GW (G₀W₀@PBE) predicts that tetragonal Al3BN2P2 (#115) (+2.4% biaxial strain in (001), no Poisson relaxation) has a computed minimum direct energy gap of 1.468 eV.

rVV10 predicts that MgSnO3 (P21/m) (on the lattice of MgGeO3) has a computed minimum direct energy gap of 1.185 eV.